Nb<sub>2</sub>GeB<sub>2</sub> (P-6m2, no. 187); r2SCAN meta-GGA; phonon-limited resistivity at room temperature along the most conductive direction (r2SCAN): 16.08 μΩ-cm; r2SCAN electrical resistivity anisotropy ratio (max/min): 1.29; phonon-limited resistivity at 77 K from the Ziman formula (r2SCAN): 2.07 μΩ-cm; r2SCAN relative temperature coefficient of the electron-phonon resistivity, d(ln ρ)/dT, at room temperature: 0.408 % per K; Drude momentum relaxation time at room temperature calculated with r²SCAN: 11.7 fs; plasma energy ħω_p (r2SCAN): 4.70 eV
neodymium platinum germanide NdPt<sub>2</sub>Ge<sub>2</sub> (I4/mmm, no. 139); r²SCAN+rVV10 (remark: 4f moments left out); total magnetic moment per atom: 0.00 Bohr magnetons per atom